Calculated properties

HSE06 on r²SCAN geometries gives an O atom (bonded to 1 In and 4 Zn at 1.96 to 2.31 Å) in In-Ga-Zn oxide (amorphous, 2:1:3 metal atomic ratio) (pristine, quenched model 6) (remark: such values missed their lab check; a learned potential made the glass; the sign means little, as η is near 1) a ¹⁷O quadrupolar coupling constant C_Q of -1.51 MHz.
r²SCAN gives an O atom (bonded to 4 In at 2.14 to 2.58 Å) in amorphous In-Ga-Zn oxide (In:Ga:Zn = 2:1:1) (defect-free, quenched sample 8) (remark: such values missed their lab check; a learned potential made the glass) a ¹⁷O quadrupolar coupling constant C_Q of 2.05 MHz and an EFG asymmetry parameter η of 0.80.
HSE06 on r²SCAN geometries gives an O atom (bonded to 4 Zn at 1.94 to 2.01 Å) in a-In-Zn-O (cation ratio In:Zn = 1:2) (pristine, quenched model 5) (remark: such values missed their lab check; a learned potential made the glass) a ¹⁷O quadrupolar coupling constant C_Q of 2.13 MHz.
r²SCAN predicts that an O atom (bonded to 1 In and 2 Ga at 1.85 to 2.13 Å) (the highest in coupling of 3 such) in a-In-Ga-O (cation ratio In:Ga = 1:2) (pristine, quenched model 8) (remark: such values missed their lab check; a learned potential made the glass) has a ¹⁷O quadrupolar coupling constant C_Q of 5.98 MHz and an EFG asymmetry parameter η of 0.39.